| formula | system | functional | remark | log10 of the relative uptake rate on Pt(111) versus SiOCH at 250 °C | log10 of the relative uptake rate on Pt(111) versus SiOCH at 350 °C |
|---|---|---|---|---|---|
| Pt(111) (bare) versus SiOCH, represented by methylated amorphous SiO2 with 2.8 Si–CH3 and 1.4 OH per nm² | initial uptake of tricarbonyl(trimethylenemethane)ruthenium after the inhibitor bis(dimethylamino)dimethylsilane (100 Pa; a full layer wherever it stays), 10 Pa precursor partial pressure | transition-state theory on r2SCAN+rVV10 (no better than guessing on published processes) | this method missed its lab check on sticking probabilities; first steps on ideal surfaces, not a film's selectivity; one patch of a glass that a learned potential made; the slab may have a lower form; this approach missed its lab check on selectivity; uptake on Pt(111) may be too high; uptake on SiOCH may be too high | 18.5 | 16.2 |